When α-Ga2O3 [R-3c] is calculated with r2SCAN, under hydrostatic pressure, the B (hydrostatic compression) is 234.1 GPa. We ran r2SCAN, under hydrostatic pressure on Ca2FeH6 [Fm-3m, #225] and found that its B (hydrostatic compression) is 64 GPa. We ran r2SCAN+U, under hydrostatic pressure on CaMo2O4 [Fd-3m, #227] and found that its B (hydrostatic compression) is 140 GPa. We ran r2SCAN, under hydrostatic pressure on MnSn2 [I4/mcm, #140] and found that its B (hydrostatic compression) is 56.5 GPa. We ran r2SCAN, under hydrostatic pressure on LiBH3 [C2/m, #12] and found that its B (hydrostatic compression) is 31 GPa. When Dy3Fe2Si3 [Cmcm] is calculated with r2SCAN, under hydrostatic pressure, the B (hydrostatic compression) is 92 GPa. When double perovskite Ba2ScNbO6 [Fm-3m, #225] is calculated with r2SCAN, under hydrostatic pressure, the B (hydrostatic compression) is 160.3 GPa. When hexagonal SrNiO3 [P63/mmc] is calculated with r2SCAN+U, under hydrostatic pressure, the B (hydrostatic compression) is 105.6 GPa.